Calculated properties

Pb2Cd2SnS5 (I4mm), -0.5% biaxial strain in the (110) plane | GAM | calculated band gap: 0.39 eV